HSE06 run on monoclinic Al7ScN8 [Cm, no. 8], potassium in an interstitial position, atomically ordered alloy (remark: this charge state isn't settled) finished: distance from the K atom to its nearest neighbour, N (charge +1) = 2.20 Å, distance from the K atom to its nearest neighbour, N (charge -1) = 2.33 Å